When an O atom (bonded to 1 In, 1 Ga and 1 Zn; 3.19 Å from the defect) at an O vacancy holding two H (charge 0; as two H on metals; the missing O was bonded to 2 Ga and 1 Zn; nearest metals Ga at 1.9 Å, Zn at 2.1 Å, Ga at 2.2 Å, In at 3.4 Å and Ga at 3.7 Å) in amorphous InGaZnO4 of low density (5.24 g/cm³) is calculated with r2SCAN meta-GGA (remark: such values missed their lab check; a learned potential made the glass; the sign means little, as η is near 1), the ¹⁷O C_Q is 5.12 MHz and the asymmetry ηQ of the quadrupole coupling tensor is 0.90.